Calculated properties

- BaSn intermetallic (R3̄m): LDA (remark: doubtful) D(E) averaged from about 0.2 eV below to about 0.2 eV above EF 0.852 states/eV per atom, average Fermi velocity 5.356 10⁵ m/s